α-cristobalite SiO₂(101) with a single-silanol density of 4.9 nm⁻², band of the symmetric Si-O stretch of O bonded to two Si (mixed with the symmetric Si-C stretch of CH3 bonded to Si; motion of the slab's own bonds; one mode per cell) at the reacting site after the step O-H* + SiMe2(NMe2)2 → O-SiMe2(NMe2)* + HNMe2, supercell cross-section 1.6 nm²
functional: r2SCAN+rVV10
remark: the product may have lower forms; less sure, as it couples to atoms that were held
band composition (share of the assigned motion): 30 %

amorphous HfO₂ surface with 6.7 fluorine atoms per square nanometer, band of the Hf-F stretch of F bonded to two Hf (3 modes per cell), supercell cross-section 1.2 nm²
functional: r2SCAN+rVV10
remark: one small patch, and a learned potential made the glass; less sure, as it couples to atoms that were held
band composition (share of the assigned motion): 75 %

β-Si3N4(0001) with 6.0 NH2 and 6.0 NH per nm², band of the rock of CH3 bonded to C (mixed with the skeletal bend at Mo bonded to four N; the 4th highest in wavenumber of 4 such; one mode per cell) at the reacting site after the step N-H* + Mo(NtBu)2(NMe2)2 → N-Mo(NtBu)2(NMe2)* + HNMe2, 1.5 nm² cell
functional: r2SCAN+rVV10
remark: the product may have lower forms; less sure, as it couples to atoms that were held
band composition (share of the assigned motion): 23 %

amorphous InGaZnO₄ with 6.9 OH/nm², band of the Ga-O stretch of OH bonded to Ga and Hf (mixed with the Hf-O stretch of OH bonded to Ga and Hf; one mode per cell) at the reacting site after the step O-HfCl3* + H2O → O-HfCl2(OH)* + HCl (earlier: HfCl4 binds at O-H and loses Cl as HCl), supercell cross-section 1.2 nm²
functional: r2SCAN+rVV10
remark: one small patch, and a learned potential made the glass; other bonds also changed, which the equation doesn't show; the product may have lower forms; less sure, as it couples to atoms that were held
band composition (share of the assigned motion): 35 %